{"compound": "FeY2BaO6", "space_group": "R-3", "method": "MACE-MPA-0 (machine-learned potential)", "B_0 [GPa]": 73}
{"compound": "HgLi2SiS2Se2", "space_group": "Fmm2", "method": "HSE06 hybrid DFT", "computed E_g^dir [eV]": 2.552}
{"compound": "Pt2TiZrSi2", "space_group": "R3m", "method": "LAK", "computed energy gap [eV]": 1.39}
{"compound": "AuIr2Zr", "space_group": "P4/mmm", "method": "r2SCAN meta-GGA", "lattice constant a [Å]": 4.094, "c lattice constant [Å]": 3.869, "mass per unit volume [g/cc]": 17.22, "mean nearest-neighbour (NN) spacing [Å]": 2.816, "shortest bond length from Ir to its first coordination sphere [Å]": 2.816, "longest Ir bond length in the first coordination shell [Å]": 2.895}
{"compound": "Ge6S3Se2Te", "space_group": "Cm", "system": "+2.4% biaxial strain in the (001) plane", "method": "PET-OMAD-S (machine-learned potential)", "atomic volume [Å^3/atom]": 22.3}
{"compound": "C30H18", "space_group": "P21/c", "system": "pressure: 4 GPa", "method": "HSE06+D3", "computed E_g^dir [eV]": 2.995, "orientationally averaged effective hole mass (harmonic average) [m₀]": 0.865}
{"compound": "Pt2Cr", "space_group": "Cmcm", "method": "SOGGA", "remark": "doubtful: it includes the strain energy of another functional's geometry", "E_f [eV atom⁻¹]": -0.12}
{"compound": "SnSc3O2", "space_group": "P63/mmc", "system": "constrained to the Sc3SnN2 lattice", "method": "r2SCAN meta-GGA", "C33 [GPa]": 206.2, "C44 [GPa]": 79.70, "isotropic Poisson ratio (VRH)": 0.239, "v_L (polycrystal) [km/s]": 6.442, "polycrystalline shear wave velocity [km/s]": 3.770, "θ_D^el [K]": 504.7}